Computed values

compound	space group	system	method	remark	result
hydroxylated monoclinic HfO2 (-111) facet with 2.3 terminal OH and 2.3 μ-OH groups per nm²	-	surface Hf atom (bonded to 6 O, and to N of the adsorbate; 1.8 Å below the adsorbate-free surface's top heavy atom; one of 2 alike) beside the adsorbed product of the step O-H* + ZrCp(NMe2)3 → O-Zr(C5H5)(NMe2)2* + HNMe2, coverage 0.76 per nm²	HSE06 ΔSCF on r2SCAN+rVV10 geometries	its lab check passed, but had no case like this; the product may have lower forms; less sure for a transition metal in a compound	Hf 4f7/2 core-level shift with respect to the substrate line 0.02 eV
organosilicate glass (SiCOH) with one methyl group to each Si (modelled as Si22C22O33H66)	-	reaction Si-O + CH3OH → Si-OCH3 + H-O of one molecule with one Si-O bond, at one 1.63 Å bond picked for a low transition state, with the attacked Si bonded to 3 O and 1 C, and the leaving O to 2 Si at an angle of 132° to the bond	r2SCAN+rVV10	barely checked against measurements; the glass is a bond-switching model; probably about 0.2 eV too low, to judge by coupled cluster on molecules; the highest of 2 saddles	transition state energy ETS (referenced to the free gas and pristine glass) 0.95 eV; energy barrier relative to the most stable pre-reaction complex at the bond 1.52 eV
α-cristobalite SiO2(101) surface with 4.9 single silanol groups per nm²	-	loss peak (mostly the O-H stretch of OH bonded to Si and Y) in the infrared difference spectrum (after less before, reacting groups only, field normal to the surface, 20 cm-1 line width) of the step Y-O-H* + HfCl4 → Y-O-HfCl3* + HCl (earlier: YCp3 binds at O-H and loses Cp as CpH, then H2O replaces the grafted group's Cp with OH, releasing CpH (twice)), 1.6 nm² cell	r2SCAN+rVV10	such values missed their lab check in r2SCAN+rVV10; one OH had gained or lost an atom beforehand, which the equation doesn't show; noisy force constants; the product may have lower forms	ω_harm 3830 1/cm
clean β-Si3N4(10-10) surface	-	Cl atom (bonded to Si, and to Si of the surface) of intact adsorbed SiCl4, coverage 0.76 per nm²	HSE06 ΔSCF on r2SCAN+rVV10 geometries	not checked against measurements; at best metastable, as a reacted form is lower	Cl 2p3/2 core-electron binding energy shift (ΔCEBE) relative to Cl bound to Si in an isolated SiCl4 molecule 0.63 eV
β-Ga2O3(010) (clean, reconstructed surface)	-	recoil ejection of O from the surface, kick 25° from the outward normal at a random open azimuth to the O atom, which has 2 O-Ga bonds to the surface and is outermost, 1.37 nm² cell at 0 K	r2SCAN molecular dynamics	not checked against measurements	estimated kinetic energy remaining in the outward motion of O once free of the surface, given a recoil of 9.37 eV 0.35 eV; estimated kinetic energy remaining in the outward motion of O once free of the surface, given a recoil of 10.11 eV 1.14 eV
α-Al2O3	-	vanadium dopant on an aluminum site, charge 0, spin 1, about C3 symmetry, nucleus: Al with 6 O at 1.85 to 1.99 Å, 2.69 Å from the atom with the most spin	DD-PBE0 on HSE06 geometries	the isotropic part lacks core polarization	²⁷Al Fermi contact coupling A_iso -0.93 MHz; b(²⁷Al) = (A∥ − A_iso)/2 0.86 MHz
amorphous indium gallium zinc oxide with an atomic ratio of In:Ga:Zn = 3:2:1	-	O atom (of a hydroxyl; neighbours Ga at 1.96 Å (which has 4 O), In at 2.17 Å (6 O); H at 0.973 Å; 0.97 Å from the defect) at interstitial H (charge -1; as a hydroxyl; nearest metals Ga at 2.5 Å, In at 2.6 Å, Zn at 2.6 Å, Zn at 3.0 Å and In at 3.1 Å)	r2SCAN	such values missed their lab check; a learned potential made the glass; it may ionize in a larger cell; metals trap two of the electrons, and in HSE06 such forms are almost never as stable as charge +1; includes a lasting rearrangement of the glass	nuclear quadrupole coupling constant C_Q of ¹⁷O -6.24 MHz; quadrupolar asymmetry parameter ηQ 0.62
(111) face of TiN with NH filling all positions of the missing next nitrogen layer	-	surface N atom (bonded to 2 Ti; accepting an H bond from O; level with the adsorbate-free surface's top heavy atom) beside reacted O3 (split into HO2 (with H from the slab, on Ti) and O (on Ti)), coverage 1.08 per nm²	RPBE ΔSCF on r2SCAN+rVV10 geometries	its lab check passed, but had no case like this; an idealized termination; other products may be lower	EB(N 1s) (EF = 0, calibrated to one experimental line) 395.34 eV; N 1s core-level shift with respect to the substrate line -1.88 eV
wurtzite GaN	P63mc	Mn on Ga's site next to interstitial F, charge 0, spin 3/2, about Cs symmetry, nucleus: Ga with 4 N at 1.94 to 1.98 Å, 3.22 Å from the atom with the most spin	PBEsol on HSE06 geometries	the isotropic part lacks core polarization	Fermi contact term for ⁶⁹Ga 29.7 MHz; dipolar hyperfine coupling T(⁶⁹Ga) (A∥ = A_iso + 2T) 2.31 MHz
amorphous InZnO_x (In/Zn = 1/3)	-	O atom (bonded to 2 In and 2 Zn; 3.48 Å from the defect) at interstitial H (charge +1; as a hydroxyl; nearest metals Zn at 2.4 Å, Zn at 2.5 Å, In at 2.6 Å, In at 2.7 Å and In at 2.7 Å)	r2SCAN	not checked against measurements; a learned potential made the glass; without the cell's charged background, about 0.2 eV higher per unit of positive charge; with the core hole its sign may differ	initial-state contribution to the O 1s binding energy shift from the average over O atoms in the defect-free film -0.09 eV; initial-state oxygen 1s core-electron binding energy minus that of the same atom without the defect 0.12 eV
ZrCl4 adsorbed on Pt(111)-(2×2)-O with 0.25 ML O in fcc hollows	-	coverage 0.94 per nm², intact	vdW-DF2	a bond of the surface opens	shortest bond from adsorbate Zr to surface O 1.90 Å
formation of PtH(CH3)2Br(CO) from Pt(CH3)2(CO) and HBr by gas-phase oxidative addition	-	-	transition-state theory with Eckart tunneling on r2SCAN-D4//ωB97X-D3(BJ)	the same calculation in ωB97M-V missed its lab check on rates; part of the path wasn't followed, so the barrier may be higher; overstated, as the saddle lies below the reactants; may be far slower at low pressure	log10 rate constant (cm3 molecule-1 s-1, 100 °C, high-P limit) -9.6; log10 rate constant (cm3 molecule-1 s-1, 200 °C, high-P limit) -9.5; log10 rate constant (cm3 molecule-1 s-1, 300 °C, high-P limit) -9.7; log10 rate constant (cm3 molecule-1 s-1, 400 °C, high-P limit) -9.9
HfO2:Sr (Pca2₁, 6.25% cation-site substitution, 3.12% of O sites vacant for charge balance)	-	(001) film at -2% biaxial strain, one quasi-random Hf30Sr2O62 cell, uniform polarization reversal with oxygen crossing the cation planes, through Pbcm	r2SCAN+rVV10	-	average anion displacement relative to the cations 0.660 Å; mean effective charge of an anion over its switching displacement -1.97 e
bare TiO2 anatase (101)	-	reaction AlCl3 → AlCl2* + Cl* (dissociative adsorption), 1.16 nm² cell	r2SCAN+rVV10	charges from the smooth valence density	net Bader charge on the gas-derived atoms with the products adsorbed 0.38 e
clean Ti(0001)	-	C atom (in C2H6N; bonded to 3 H and N, and to 2 Ti of the surface) of reacted SiMe2(NMe2)2 (split into C4H10NSi (on Ti), 2 × H (on Ti) and C2H6N (on Ti)), coverage 0.84 per nm²	PBEsol ΔSCF on r2SCAN+rVV10 geometries	not checked against measurements; other products may be lower	vacuum-referenced C 1s binding-energy shift (work function of the adsorbate-free surface added) vs. gas-phase SiMe2(NMe2)2 (C bonded to 3 H and N) -0.61 eV
HCHO on Ru(0001) precovered with C10H14 (p-cymene) at 0.6 per nm²	-	1.59 nm² cell, cymene: p-cymene	rev-vdW-DF2	-	shortest C–Ru bond length between adsorbate and surface 2.12 Å; shortest O–Ru bond length between adsorbate and surface 2.17 Å; C–H bond length in the adsorbate 1.10 Å; C–O bond length in the adsorbate 1.41 Å
amorphous GaZnO_x (Ga/Zn = 5/1)	-	O atom (bonded to 3 Ga and 1 Zn; to 3 Ga without the defect; 2.80 Å from the defect) at an O vacancy holding one H (charge -1; as H on metal; the missing O was bonded to 3 Ga; nearest metals Ga at 1.6 Å, Ga at 1.7 Å, Ga at 2.1 Å, Ga at 3.2 Å and Ga at 3.6 Å)	r2SCAN	such values missed their lab check; a learned potential made the glass; metals trap two of the electrons	nuclear quadrupole coupling constant C_Q of ¹⁷O -3.35 MHz; quadrupolar asymmetry parameter ηQ 0.40
Ta	Im-3m, cubic	substitutional Ag on the Ta site at the 1/2⟨111⟩ edge dislocation, Burgers vector 1/2⟨111⟩, line along ⟨112⟩, glide plane (110), one defect per 8.0 Å of line	PBEsol	-	shortest interatomic distance to Ag in the bulk crystal 2.88 Å; Löwdin partial charge of Ag in bulk material 0.66 e
orthorhombic Sb2Se3	Pnma, orthorhombic	silicon dopant on a selenium site (Si_Se), on the 4c site with 3 Sb neighbours at a mean 2.87 Å	HSE06	-	distance between Si and its nearest neighbor Sb in the -2 charge state 2.65 Å; off-center distance of the Si dopant, charge state -2 0.21 Å
the aqueous oxidation of the In-P bond of In(OH)2(H2O)-PH2 (a cluster model of InP) by Br2	-	3 further explicit waters, etchant at 1 mol/L, multistep oxidation	PBE0-D3(BJ)/SMD//B3LYP-D4	this method missed its lab check; rough, as its top isn't a saddle; the metal has fewer neighbors than in many solids, so may react far more easily than its film; the metal may hold too few waters; ωB97M-V's barriers on metals are below measured ones	ΔG‡(25 °C, largest rise from reactants or any earlier minimum) 13.9 kJ mol⁻¹; log10 of the per-bond transition state theory rate in s⁻¹ at 25 °C in 1 M etchant 10.4
the gas-phase dissociative ionization e⁻ + Co(CF3)(CO)4 → Co(CO)4⁺ + CF3 + 2 e⁻	-	-	B2GP-PLYP-D3(BJ)//ωB97X-D3(BJ)	not checked against measurements; a ground state's spin is unsure	thermodynamic energy threshold E_thr at 0 K 10.64 eV
the gas-phase abstraction RhCl3 + GeH3 → RhCl2 + GeH3Cl	-	-	PBE0-D3(BJ)//ωB97X-D3(BJ)	the same calculation in ωB97M-V missed its lab check on transition metals' reaction enthalpies; a ground state's spin is unsure	enthalpy change of the reaction at 298 K -211.5 kJ mol⁻¹
wurtzite ZnO	-	phosphorus dopant on an oxygen site (P_O), net spin 0 μB at charge +1 and 1 μB at charge 0	HISS	one charge is never the lowest (negative U); a lower electronic state was found; such values missed their lab check	vertical electron photoionization energy of the defect in charge state 0 3.18 eV; Eem^vert (h⁺ capture, initial q = 0) 0.28 eV
the intermediate in the aqueous cleavage of the Si-N bond of Si(OH)3-NHSiH3 (a cluster model of silicon nitride) by water	-	2 further explicit waters, in pure water, associative path; at this point: adduct	B3LYP-D4/C-PCM	-	Si–N distance to the leaving group 2.031 Å
V_O–N pair near the SiO2/Al0.25Ga0.75N heterointerface on the polar faces	-	1.0 Å into the amorphous SiO2 from interface 1, the metal face, (0001), of Al0.25Ga0.75N against SiO2	TASK	one site in one model; the same calculation in HSE06 missed its lab check	ε(+2/+1) − E_VBM, Al0.25Ga0.75N 0.18 eV; ε(+1/0) − E_VBM, Al0.25Ga0.75N 0.57 eV; ε(0/-1) − E_VBM, Al0.25Ga0.75N 2.27 eV
the reaction N2O* → N2* + O* on Rh(111) precovered with 9.9 CO per nm²	-	1.01 nm² cell	r2SCAN+rVV10//rev-vdW-DF2	the same calculation in rev-vdW-DF2 missed its lab check on clean surfaces' barriers; the saddle is mainly another motion than the bond's breaking; the slab's lower magnetic state isn't used	Ea from the adsorbed reactant 0.91 eV; reverse activation barrier from the separately adsorbed products 2.92 eV; TS energy vs. gas-phase reactant 0.16 eV; difference in gas-referenced transition-state energy between the covered and clean surfaces (covered − clean) 0.71 eV
CH3OH* dissociation to CH2OH* + H* on CO/Mo(110) with 12.5 CO species/nm²	-	1.12 nm² cell	RPBE//rev-vdW-DF2	-	reverse activation barrier from the separately adsorbed products 0.61 eV; TS energy vs. gas-phase reactant 2.54 eV; difference in gas-referenced transition-state energy between the covered and clean surfaces (covered − clean) 1.90 eV
Nb2N	P-31m, trigonal	Cl at a vacancy trap on the N sublattice, the lowest of the inequivalent N sites	RPBE on rescaled r2SCAN geometries	not checked against measurements; the lowest interstitial has a host atom off its site, which may take a high barrier to reach; in the undisturbed crystal it would dissolve less, bind to vacancies more strongly and perhaps move faster	log₁₀(N_vac/N_host) for a trapped Cl fraction of 0.5 at T = 100 °C -29.3; log₁₀(N_vac/N_host) for a trapped Cl fraction of 0.5 at T = 400 °C -16.2; log₁₀(N_vac/N_host) for a trapped Cl fraction of 0.5 at T = 800 °C -10.1
4H-SiC	P63mc	vanadium (V, which isn't a vacancy) on Si's site next to a vacancy of Si, on the hexagonal site of Si and the quasi-cubic site of Si, net spin 2 μB at charge -1 and 1 μB at charge -2	DD-r2SCAN	the spin is unsure; a lower electronic state was found; such barriers missed their lab check, and real ones can be far lower	electron capture barrier from Marcus theory (initial charge state -1) 0.24 eV
bare AlN(10-10)	-	ordered monolayer of the alcohol C10H5F17O (R-OH → RO* + H*, R = 1H,1H,2H,2H-perfluorodecyl, H* on a surface anion), 2.59 molecules per nm², 2 per cell	rev-vdW-DF2	-	n(gauche) for the tail bonds 2 per cell; average number of molecule–surface bonds 1.5 per molecule; average O–Al bond length (molecule–surface) 1.75 Å; bond length between the molecule's anchoring F atom and the substrate Al 2.07 Å
amorphous InGaO_x (In/Ga = 2/1)	-	O atom (bonded to 2 In and 1 Ga; 3.77 Å from the defect) at interstitial H (charge -1; as a hydroxyl; nearest metals Ga at 2.5 Å, In at 2.5 Å, In at 2.9 Å, In at 2.9 Å and Ga at 2.9 Å)	HSE06 on r2SCAN geometries	such values missed their lab check; a learned potential made the glass; metals trap two of the electrons, and in HSE06 such forms are almost never as stable as charge +1; includes a lasting rearrangement of the glass	nuclear quadrupole coupling constant C_Q of ¹⁷O 5.22 MHz
transition state of the gas-phase reaction Ru(acac)2(CO) + SiH3OH → RuH(OSiH3)(acac)2(CO)	-	singlet path; second reactant: a molecular model of a lone silanol, in its smallest model; surface modeled: silica; acac: acetylacetonate	ωB97X-D3(BJ)	-	d(H–O) of the breaking bond 2.67 Å; H–O Mayer BO (bond being broken) 0.00; bond-forming Ru···H distance 1.62 Å; Mayer bond order of the forming Ru-H bond 0.57; bond-forming Ru···O distance 2.00 Å; Mayer bond order of the forming Ru-O bond 0.74